Simulation summary

GeSiO4 (space group Cmmm), +1.5% uniaxial strain along [100]
functional: DFT-PBEsol
volume: 9 Å³ per atom

trigonal CH (space group P3̄m1, #164)
functional: rev-vdW-DF2
volume: 6 Å³ per atom

trigonal ordered In₀.₅Al₀.₅N (space group P3m1, #156), -3% uniaxial strain parallel to [0001]
functional: MACE-MPA-0 (machine-learned potential)
volume: 13 Å³ per atom

orthorhombic Nb₃CaBa₂O₉ (space group Cmmm, #65), -2% uniaxial strain parallel to [100]
functional: DFT-PBEsol
volume: 13 Å³ per atom